MnPtRhPd6 [Cm] was studied in MACE-MPA-0 (machine-learned potential) (remark: not the ground state), where its energy of formation equals -0.10 eV per atom.
A (10-11)-oriented slab of Ag4Au (roughly 10 Å in thickness, a {733} face of the cubic parent, outermost silver substituted with lithium) was studied in r²SCAN, where its work function equals 3.70 eV.
A sheet of CrGaSe3 [Cmc21] (2 layers) was studied in DFT-LDA, where its ionization potential equals 5.64 eV.
Within HSE, a neutral H interstitial defect in Bi2Sc6Zn [P-62m, hexagonal] (27-atom cell, μ_i = μ_i(pure element)) (remark: doubtful: it includes the strain energy of another functional's geometry) is found to have a defect formation energy of -0.93 eV.
A neutral Te vacancy (site 3 of 3) in Cu2GeTe3 [Cc] (36-atom cell) was studied in r2SCAN+SOC, where its density of states within about 0.4 eV of the Fermi level equals 0.182 states/eV per atom.
Within GGA-PBEsol, Co8Fe2Ni5Pd [Cm, monoclinic] is found to have a calculated band gap of 0.00 eV.
Within GGA-PBEsol, Al8As4GaInSb6 [Pm, monoclinic] is found to have a volume of 27.1 Å³ per atom.
The (10-11) surface of Li6UO6 (hexalithium uranate) [R-3m, rhombohedral] (thickness t = 15.5 Å) was studied in rVV10+SOC, where its electron affinity equals 2.66 eV.